Calculated properties

triclinic SiO2 (P1), Ge substitutional on Si (site 2 of 4), on 1 of 8 sublattice sites by PBE => cell length a 5.003 Å, length of lattice vector b 7.223 Å, cell length c 7.232 Å, average bond length at the dopant site (4 nearest neighbors) 1.767 Å, change in average atomic volume 1.472 %
trigonal ordered Si0.5Ge0.5 (P3m1), (11-20) slab, H-capped slab of thickness 4.0 Å by r2SCAN => conduction band minimum below the vacuum level 2.73 eV
trigonal B2PSb (P3m1), (11-20) slab, 8.7 Å thick film by PBEsol => conduction band minimum below the vacuum level 4.56 eV
Rb3TaO8 (I-42m), N substituting for O (site 1 of 2), 1 in 16 by LDA => ΔE_sub 2.98 eV
monoclinic Ge2SiN4 (Pm), Sb substitutional on Ge (site 2 of 4), on 1 of 8 sublattice sites by PBEsol+D3(BJ) (remark: doubtful: it includes the strain energy of another functional's geometry) => ΔE_sub 3.95 eV
InS, P substituting for S in a sheet, 12.5% P by HSE06 (remark: doubtful) => conduction band minimum below the vacuum level 5.76 eV
monoclinic GaAl2As2P (Cm) by PET-MAD-S 1.6+D3(BJ) (machine-learned potential) => formation energy -0.58 eV atom⁻¹
Mo2WVS8 (Pmm2) by LDA (remark: doubtful: it includes the strain energy of another functional's geometry) => formation energy referenced to the Pmm2 phases of W3VS8 and Mo3VS8 -0.454 meV atom⁻¹